Simulation summary

With ωB97X-D3(BJ), we obtain for the reactant complex of the gas-phase abstraction Cu(Me-amd) + CH3 → Cu(CH3NC(CH2)NCH3) + CH4 (doublet; Me-amd: N,N'-dimethylacetamidinate) a ΔS(298 K, 1 bar) relative to separated reactants of -146.3 J/(mol K), a length of the extra copper-carbon bond connecting the two reaction partners of 1.92 Å, a Mayer bond order of the additional Cu–C bond between the two reactants of 1.02, a net Hirshfeld charge on the first reactant moiety of 0.32 e and a sum of atomic spin populations over the first reactant of 0.92.
With ωB97X-D3(BJ), we obtain for a reaction intermediate (MoI4 + SiF2 → Mo(SiF2I)I3, insertion, gas phase) (triplet, with both the old and the new bonds, off the path) a ΔS(298 K, 1 bar) relative to separated reactants of -154.5 J/(mol K), a length of the extra iodine-silicon bond connecting the two reaction partners of 2.76 Å, a Mayer bond order of the additional I–Si bond between the two reactants of 0.43, a net Hirshfeld charge on the first reactant moiety of 0.03 e and a sum of atomic spin populations over the first reactant of 1.95.
Calculations on the reactant complex of the gas-phase protolysis VOCl3 + (CH3)3CNH2 → VO((CH3)3CNH)Cl2 + HCl (singlet) with ωB97X-D3(BJ) yield a ΔS(298 K, 1 bar) relative to separated reactants of -183.3 J/(mol K) and a net Hirshfeld charge on the first reactant moiety of -0.29 e.
Calculations on the complex of BH2CH3 with AlH2(CH3) formed when BH(CH3)2 and AlH3 exchange ligands in the gas phase (in the singlet electronic state) with ωB97X-D3(BJ) yield a ΔS(298 K, 1 bar) relative to separated reactants of -150.3 J/(mol K), a length of the extra boron-aluminum bond connecting the two reaction partners of 2.19 Å, a Mayer bond order of the additional B–Al bond between the two reactants of 0.36, a length of the extra boron-hydrogen bond connecting the two reaction partners of 1.30 Å, a Mayer bond order of the additional B–H bond between the two reactants of 0.51 and a length of the extra hydrogen-aluminum bond connecting the two reaction partners of 1.74 Å.